DFT results

Ge3C2 [Cm] by PBE → unit cell dimension a 19.45 Å, length of lattice vector b 3.082 Å, cell parameter along the c axis 4.866 Å, β (conventional cell) 103.9 °
AlGa2As2Sb [P3m1], Pb substitutional on Ga (Pb_Ga) (next to 1 As and 3 Sb), site fraction 1/8 by PBE → unit cell dimension a 4.226 Å, cell parameter along the c axis 10.38 Å, average distance from the dopant site to its 4 nearest neighbors 2.826 Å, relative change in mean atomic volume 3.504 %
NiPdGe2 [P21/m] by PBE → unit cell dimension a 5.606 Å, length of lattice vector b 3.550 Å, cell parameter along the c axis 6.095 Å, volumetric mass density 8.497 g/cc, average nearest-neighbor distance 2.418 Å, β (conventional cell) 90.29 °
Pt2S2SeTe [Cm] by LDA → unit cell dimension a 11.41 Å, length of lattice vector b 3.719 Å, cell parameter along the c axis 6.439 Å, volumetric mass density 9.648 g/cc, average nearest-neighbor distance 2.447 Å, β (conventional cell) 123.6 °
wurtzite SiC by PBE → unit cell dimension a 3.091 Å, cell parameter along the c axis 5.072 Å [expt.: a = 3.08 Å (2H, approximate value)]
Mn2SSe [P3m1] by PBEsol (remark: not the ground state) → unit cell dimension a 4.031 Å, cell parameter along the c axis 6.533 Å, volumetric mass density 3.990 g/cc, average nearest-neighbor distance 2.429 Å, smallest interatomic separation 2.395 Å
GeSiO4 [Cmmm], biaxially strained by +1.6% in the (001) plane (tetragonal {001}) by PBE → unit cell dimension a 6.224 Å, length of lattice vector b 6.301 Å, cell parameter along the c axis 2.776 Å
SnTiSe4 [P-3m1], Bi substitutional on Se (Bi_Se) (next to 3 Sn), Bi doping level: 25% by PBE+D3(BJ) → unit cell dimension a 3.595 Å, cell parameter along the c axis 12.84 Å, average distance from the dopant site to its 3 nearest neighbors 3.285 Å, relative change in mean atomic volume 3.636 %
CoCr, thin film exposing the (110) face, film thickness ~9 Å, {100}-oriented with respect to the parent cubic axes by PBEsol → unit cell dimension a 3.455 Å, length of lattice vector b 3.491 Å, average nearest-neighbor distance 2.379 Å, separation of the outermost nuclei along the surface normal 6.753 Å
L10 PtPd by PBEsol → unit cell dimension a 2.754 Å, cell parameter along the c axis 3.888 Å, volumetric mass density 16.98 g/cc, average nearest-neighbor distance 2.752 Å, smallest interatomic separation 2.752 Å
ZrLi2TeO6 [R3], vanadium substitutional on Te, site fraction 1/4 by r2SCAN → unit cell dimension a 5.144 Å, cell parameter along the c axis 13.88 Å, average distance from the dopant site to its 6 nearest neighbors 1.895 Å, relative change in mean atomic volume -0.762 %
BiIn, thin film exposing the (100) face, roughly 7 angstroms thick by PBE → unit cell dimension a 4.961 Å, length of lattice vector b 5.087 Å, average nearest-neighbor distance 3.254 Å, separation of the outermost nuclei along the surface normal 4.933 Å